Computed values

| compound | symmetry | system | method | nuclear quadrupole splitting of Au [mm/s] |
|---|---|---|---|---|
| La4AuGa12 | Im-3m | 197Au Mössbauer spectrum | DFT-r2SCAN | 0.00 |
| half-Heusler ErAuSn | F-43m | Mössbauer hyperfine parameters of 197Au | DFT-r2SCAN | 0.00 |
| CaAgAuSn | F-43m | 197Au Mössbauer spectrum | DFT-r2SCAN | 0.00 |
| SrCaPtAu | F-43m | 197Au Mössbauer spectrum | DFT-r2SCAN | 0.00 |
| YNiAuIn | F-43m | 197Au Mössbauer spectrum | DFT-r2SCAN | 0.00 |
| cubic AuZn7 | Fm-3m | Mössbauer hyperfine parameters of 197Au | DFT-r2SCAN | 0.00 |
| cubic MgPdAuIn | F-43m | Mössbauer hyperfine parameters of 197Au | DFT-r2SCAN | 0.00 |
| cubic PtCu2Au | Fm-3m | Mössbauer hyperfine parameters of 197Au | DFT-r2SCAN | 0.00 |
| cubic AuZnIn | F-43m | Mössbauer hyperfine parameters of 197Au | DFT-r2SCAN | 0.00 |
| Sc6Au2ON | Fm-3m | 197Au Mössbauer spectrum | DFT-r2SCAN | 0.00 |
| cubic NbFe4Au | F-43m | Mössbauer hyperfine parameters of 197Au | DFT-r2SCAN | 0.00 |
| Co4AuSe8 | F-43m | 197Au Mössbauer spectrum | DFT-r2SCAN | 0.00 |